At the HSE06@PBE level, nitrogen on the oxygen site (NO) (site 2 of 6) in HgZnSeSO8 in Pm, No. 6 (substitution level 1/16) shows a calculated gap between filled and empty levels of 2.010 eV, a net spin moment of the cell of 1 μB and a largest spin moment on one atom of 0.303 μB.
According to r2SCAN, phosphorus on the oxygen site (PO) (site 3 of 8) in ordered Cd0.25Zn0.75O in P3m1, No. 156 (substitution level 1/24) has a calculated gap between filled and empty levels of 0.000 eV.
According to LDA, bromine on the sulfur site (BrS) (site 3 of 4) in ordered Mo0.5W0.5STe in P3m1, No. 156 (doped with 25% bromine) has a calculated gap between filled and empty levels of 0.000 eV.
At the PBE level, Te substituting for Sb in In2AlAs2Sb in P3m1 (under -1.6% of biaxial strain in the (0001) plane (on the ordered crystal's own axes), 1 in 4) shows a calculated gap between filled and empty levels of 0.000 eV.
According to PBEsol, chromium on the manganese site (CrMn) (site 1 of 2) in manganese oxide Mn3O4 in I41/amd, No. 141 (substitution level 1/12) has a calculated gap between filled and empty levels of 0.000 eV.
At the HSE06+D3(BJ) level, neutral sulfur on the selenium site (SSe) (site 2 of 3) in ordered GaSe0.75S0.25 in P3m1, No. 156 ((0001)-oriented, in-plane biaxial strain of +2%, supercell size 32 atoms) shows a calculated gap between filled and empty levels of 1.327 eV.
At the B3LYP level, oxygen on the phosphorus site (OP) in B2PN in P-4m2, No. 115 (substitution level 1/8) shows a calculated gap between filled and empty levels of 0.000 eV.
According to HSE06, gold on the zinc site (AuZn) in ordered Mg0.5Zn0.5O in R-3m, No. 166 (-1.5% biaxial strain in the (0001) plane (cubic {111}), 6.25% Au substitution) has a calculated gap between filled and empty levels of 0.000 eV, a net spin moment of the cell of 1 μB and a largest spin moment on one atom of 0.496 μB.
According to PBE+D3(BJ), neutral tin on the germanium site (SnGe) in ordered Sn0.5Ge0.25Si0.25 in R3m, No. 160 (simulation box of 28 atoms) has a calculated gap between filled and empty levels of 0.108 eV.
According to PBE, antimony on the silicon site (SbSi) (site 2 of 6) in ordered Sn0.25Si0.75 in R3m, No. 160 (substitution level 1/24) has a calculated gap between filled and empty levels of 0.000 eV.
According to PBE, bismuth on the tellurium site (BiTe) (site 1 of 2) in ordered Y2Se0.5S0.5Te2 in Imm2, No. 44 (substitution level 1/12) (remark: doubtful: the moment doesn't fit the electron count, so bands are partly filled on this k-mesh) has a calculated gap between filled and empty levels of 0.000 eV.
At the LDA level, carbon on the nitrogen site (CN) in indium nitride InN (doped with 25% carbon) shows a calculated gap between filled and empty levels of 0.000 eV.